Simulation summary

triclinic C11H18Cl2N4OZn (space group P-1, #2) was studied in r²SCAN+rVV10, where its volume equals 9.5 Å³ per atom.